DFT results

Calculations on MoSi2 (I4/mmm) (C11b structure, in compression along [100], other stresses relaxed) with r²SCAN (remark: past the first instability in r2SCAN) yield a transverse strain (perpendicular to the load and to [010], at 12% compressive strain) of 2.4 %, a transverse strain (perpendicular to the load and to [010], at 14% compressive strain) of 3.1 %, a transverse strain (perpendicular to the load and to [010], at 15.1% compressive strain) of 3.6 %, a transverse strain (perpendicular to the load and to [010], at 16% compressive strain) of 4.0 %, a transverse strain (perpendicular to the load and to [010], at 16.2% compressive strain) of 1.7 % and a transverse strain (perpendicular to the load and to [010], at 16.5% compressive strain) of 1.5 %.
Calculations on CH3NH2(ads) → CH3(ads) + NH2(ads) on mixed-terminated (Al/Ni) NiAl(110) with r2SCAN+rVV10//rev-vdW-DF2 (remark: not checked against measurements) yield a reaction energy (each species adsorbed separately) of 0.24 eV.
Calculations on GaAs (#216) (compressed along the [111] axis, cell otherwise free to relax) with r²SCAN (remark: past the first instability in r2SCAN) yield a transverse strain (perpendicular to the load and to [1-10], at 20% compressive strain) of 6.0 %, a transverse strain (perpendicular to the load and to [1-10], at 22% compressive strain) of 7.0 % and a transverse strain (perpendicular to the load and to [1-10], at 24% compressive strain) of 8.3 %.
Calculations on Co(i) diffusion in Ta2AlC (#194) with optB86b-vdW on r2SCAN geometries (remark: not checked against measurements) yield a migration barrier (within the (001) plane) of 0.75 eV, a upper bound on the migration barrier (in all three dimensions) of 6.25 eV and a solution energy at the highest saddle (against bulk Co) of 1.31 eV.